{"formula": "Ru2FeNi", "sg": "C2/m, #12", "case": "-2.4% isotropic strain within the (001) plane", "xc": "DFT-PBE", "calculated band gap [eV]": 0.00}